At the HISS level, Co4Pt5Cu (P4/mmm) (+2% biaxial strain in the (001) plane) shows a magnetization M of 1.05 μB per atom.
According to v2-sregTM, Fe2Ni (Immm) has a magnetization M of 1.98 μB per atom.
At the HSEsol level, half-Heusler ErNiSb (F4̄3m) shows a magnetization M of 1.00 μB per atom.
According to WC, MnIrCoSn (F4̄3m) has a magnetization M of 1.25 μB per atom.
At the GGA-PBEsol level, CsCl-type cobalt monosilicide (antiferromagnetic order between adjacent (001) planes) shows a magnetization M of 0.00 μB per atom.
According to rev-vdW-DF2, VSn2PtS8 (P2/m) (-2.4% uniaxial strain along [100]) has a magnetization M of 0.08 μB per atom.
At the r²SCAN level, Cs₂KCrBrCl₅ (I4mm) shows a magnetization M of 0.30 μB per atom.
At the HSE level, ReAu3Cu (C2/c) (-3% biaxial strain in the (100) plane) (remark: doubtful: the cells may differ in a second way, such as a distortion that only some of them made, so their differences needn't come from the stated change) shows a magnetization M of 0.52 μB per atom.